Calculations on monoclinic N13Ta8 (space group C2/m) with DFT (r2SCAN) yield a formation energy from the elements of -1.24 eV atom⁻¹.

Calculations on cubic H6NaRb2Y (space group Fm-3m) with an estimate of Ce³⁺'s light (r2SCAN+U ΔSCF and a learned potential's force constants) yield an estimated ΔE_Stokes(Ce³⁺) of 0.21 eV and an estimated FWHM of each of the two Ce³⁺ emission bands at room temperature of 300 meV.

Calculations on otavite (CCdO3) with G0W0@r2SCAN yield a smallest direct energy gap from single-shot GW with r²SCAN orbitals and eigenvalues of 6.56 eV and a r2SCAN-based G0W0 direct–fundamental gap difference of 0.91 eV.

Calculations on hexagonal Cl4CuRe (space group P63/mmc) with r2SCAN+rVV10 yield a magnetic moment of 0.00 Bohr magnetons per atom.